Computed values

We ran PBEsol on the (110) surface of Mo4W5Ta in P4/mmm, no. 123 (4.5 Å film) (remark: doubtful) and found that its density of states within about 0.2 eV of the Fermi level is 1.032 states/eV per atom.
We ran PBEsol on the (010) surface of Rh5Sn in C2/m (5.8 Å film) and found that its density of states within about 0.2 eV of the Fermi level is 1.694 states/eV per atom.